Calculated properties

Within PET-MAD-S 1.6+D3(BJ) (machine-learned potential), GaB3N4 (space group Imm2) is found to have an E_f of -0.74 eV atom⁻¹.
Within DFT-PBEsol, Ag12In3Au (space group Fmm2) is found to have an E_f of -0.07 eV atom⁻¹.
Within optB88-vdW, Hf3Pt (space group Pm-3n) (remark: doubtful: it includes the strain energy of another functional's geometry) is found to have an E_f of -0.56 eV atom⁻¹.
Within MACE-MPA-0 (machine-learned potential), TiMoCo (space group P3m1) is found to have an E_f of 0.07 eV atom⁻¹.
Hf3Zr3VBi2 (space group P-62m) was studied in hybrid DFT (HSE06), where its E_f equals -0.29 eV atom⁻¹.
Within DFT-PBEsol, La3POS2 (space group C2/m) is found to have an E_f of -2.21 eV atom⁻¹.
Within PET-OMat-S (machine-learned potential), NbMo2Pt2Ge6 (space group Cm) is found to have an E_f of -0.11 eV atom⁻¹.
InGa2BSb4 (space group P-4m2) was studied in MACE-MPA-0 (machine-learned potential), where its E_f equals 0.08 eV atom⁻¹.
Within PET-OMat-S (machine-learned potential), Rb3Ag3As2 (space group R-3m) is found to have an E_f of -0.34 eV atom⁻¹.
Within SevenNet-0 (machine-learned potential), Pb2MgS3 (space group Amm2) is found to have an E_f of -0.71 eV atom⁻¹.
Cu2CdGeTe4 (space group I-4) was studied in hybrid DFT (HSE06) (remark: doubtful: it includes the strain energy of another functional's geometry), where its E_f equals -0.29 eV atom⁻¹.
MgTiN2 (space group I41/amd) was studied in PET-MAD-S 1.6 (machine-learned potential), where its E_f equals -1.57 eV atom⁻¹.